Computed values

strontium calcium oxide Sr₄CaO₅ (No. 87), (001) surface, 7.6-Å-thick slab | r2SCAN+D3(BJ) | E_surf 0.81 J m⁻²
strontium iron zirconium oxide SrFe₂ZrO₆ (No. 31), (110) surface, 8.8-Å-thick slab | WC (remark: not the ground state; doubtful: it includes the strain energy of another functional's geometry) | E_surf 1.62 J m⁻²
LaRuIn intermetallic (No. 189), (101̄0) surface, 12.9-Å-thick slab | HISS (remark: doubtful: it includes the strain energy of another functional's geometry) | E_surf 0.93 J m⁻²
Cr₅Mn intermetallic (No. 12), (100) surface, 12.6-Å-thick slab | PET-OMat-S (machine-learned potential) | E_surf 3.24 J m⁻²
vanadium boride VB₃ (No. 12), (001) surface, 11.0-Å-thick slab | r²SCAN | E_surf 3.66 J m⁻²
potassium manganese iodide K₂MnI₅ (No. 107), (100) surface, 8.3-Å-thick slab | SevenNet-l3i5 (machine-learned potential) | E_surf 0.02 J m⁻²
Y₃Ag₂In intermetallic (No. 123), (110) surface, 5.1-Å-thick slab | HSE03 (remark: doubtful: it includes the strain energy of another functional's geometry) | E_surf 1.03 J m⁻²
CsRbTlSb (Imm2), (100) surface, 6.9 Å film | MS-B86bl (remark: doubtful: it includes the strain energy of another functional's geometry) | E_surf 0.20 J m⁻²
zirconium titanium molybdenum nitride Zr₃TiMo₂N₆ (No. 12), (110) surface, 8.9-Å-thick slab | MACE-MPA-0 (machine-learned potential) | E_surf 1.22 J m⁻²
SrCaPtAl (R3m), (11-20) surface, 12.9 Å film | GGA-PBEsol | E_surf 0.79 J m⁻²
Ta₇Mo intermetallic (No. 166), (112̄0) surface, 4.6-Å-thick slab | GGA-PBEsol | E_surf 2.70 J m⁻²
In₄GaP₄As (No. 44), (010) surface, 8.2-Å-thick slab | HSE (remark: doubtful: it includes the strain energy of another functional's geometry) | E_surf 0.64 J m⁻²
Ta₄Ru₃Al intermetallic (No. 123), (110) surface, 8.5-Å-thick slab | HSEsol (remark: doubtful: it includes the strain energy of another functional's geometry) | E_surf 2.30 J m⁻²
strontium yttrium telluride SrY₂Te₄ (No. 63), (110) surface, 8.3-Å-thick slab | PET-OMat-S (machine-learned potential) | E_surf 0.36 J m⁻²
CsAuSe₂S (No. 15), (001) surface, 3.5-Å-thick slab | HSE | E_surf 0.07 J m⁻²
ScPdIn₂ intermetallic (No. 12), (110) surface, 4.5-Å-thick slab | HSE (remark: doubtful: it includes the strain energy of another functional's geometry) | E_surf 1.04 J m⁻²
CaPtZnAl₂ intermetallic (No. 107), (100) surface, 8.2-Å-thick slab | GGA-PBEsol | E_surf 1.25 J m⁻²
Cd₂SeTe (No. 8), (010) surface, 11.1-Å-thick slab | PET-MAD-S 1.6+D3(BJ) (machine-learned potential) | E_surf 0.37 J m⁻²
Cd₂Hg₂STe₃ (No. 160), (112̄0) surface, 6.7-Å-thick slab | GGA-PBEsol | E_surf 0.22 J m⁻²
palladium nickel phosphide PdNi₂P (No. 63), (001) surface, 9.7-Å-thick slab | HSE (remark: doubtful: it includes the strain energy of another functional's geometry) | E_surf 1.89 J m⁻²
Y3Pd2Sn3 (P-62m), (10-10) surface, 13.1 Å film | GGA-PBEsol | E_surf 1.42 J m⁻²
magnesium zinc oxide MgZnO₂ (No. 59), (100) surface, 4.5-Å-thick slab | SevenNet-0 (machine-learned potential) | E_surf 1.91 J m⁻²
magnesium tantalum nitride Mg₂TaN₃ (No. 15), (110) surface, 5.0-Å-thick slab | GGA-PBEsol | E_surf 1.50 J m⁻²
PdCu₃ intermetallic (No. 139), (100) surface, 3.7-Å-thick slab | r2SCAN+SOC (remark: doubtful: it includes the strain energy of another functional's geometry) | E_surf 1.75 J m⁻²